Simulation summary

Ga2SbP2As (Pmm2), on the lattice of Ga2AlP2As by HSE06 => theoretical band gap 0.00 eV
Ni4 Pd5 (Immm), uniaxially strained by +1% along [100] by r²SCAN => maximum first-shell bond length around palladium 2.776 Å, mean transverse normal strain -0.365 %
Co2 Ti1 (I4$_{1}$/amd) by PBEsol => magnetic moment per atom 0.04 μB/atom
Lu3O4I (P4/mmm) by PBEsol => ΔH$_{f}$ -3.17 eV per atom